DFT results

Task: estimate the r2SCAN + a Boltzmann size-effect model result for CaAg2 (space group #74) ((100) top surface, current in that plane and perpendicular to [010], single crystal with fully diffuse surfaces) (remark: not checked against measurements; its bulk resistivity comes from a calculation that missed its lab check).
Answer: ρ(295 K) of a square wire, w = h = 5 nm 37.7 micro-ohm cm, ρ(295 K) of a square wire, w = h = 10 nm 23.1 micro-ohm cm and ρ(295 K) of a square wire, w = h = 20 nm 15.5 micro-ohm cm